r2SCAN meta-GGA predicts that LaIrZn₂ [Cmcm] has a Zn quadrupolar coupling constant CQ (absolute value) of 9.90 MHz and a highest Zn NQR frequency of 2.93 MHz.

r²SCAN+rVV10 predicts that C₁₀H₈Br₂Cl₂CuN₂ [P2₁/c] has a Cu quadrupolar coupling constant CQ (absolute value) of 21.5 MHz, a highest Cu NQR frequency of 10.8 MHz, a main component Vzz of the EFG tensor at Br of 76.3 ×10²¹ V/m², a (Vxx − Vyy)/Vzz at the Br site of 0.06, a Br quadrupolar coupling constant CQ (absolute value) of 569 MHz and a highest Br NQR frequency of 285 MHz.